Calculated properties

Task: estimate the PBEsol result for BaCd<sub>2</sub>CuO<sub>4</sub> (space group Amm2, #38) (remark: doubtful: the cell and its end members may not have kept one structure).
Answer: energy of mixing from BaCu3O4 and BaCd3O4 in the Cmmm structure 61.75 meV/atom

Task: estimate the MACE-MPA-0 (machine-learned potential) result for BaCdCu<sub>2</sub>O<sub>4</sub> (space group Cmmm, #65) (remark: doubtful: the cell and its end members may not have kept one structure).
Answer: energy of mixing from BaCu3O4 and BaCd3O4 in the Cmmm structure 42.97 meV/atom